Simulation summary

Ir (Fm3̄m), decohesion at a (111) layer of interstitial nitrogen atoms, 1 N per 4 primitive in-plane unit cells (planar density 3.91 × 10¹⁴ cm⁻²), electrically neutral cell, fracture plane between layers initially 2.22 Å apart
functional: r²SCAN
unrelaxed separation energy at an opening displacement of 2.2 Å: 3.706 J/m²
ideal work of separation (rigid, fully separated): 3.874 J/m²

CoSi2 (Fm-3m), cleavage through a sheet of Al on Si sites in the (111) plane, fluorite-type structure, 2.05 Al per nm² or 1 per 4 primitive cells of the plane, neutral cell, cut between atomic planes 1.53 Å apart, with Si outermost on both sides
functional: r²SCAN
ideal work of separation (rigid, fully separated): 3.522 J/m²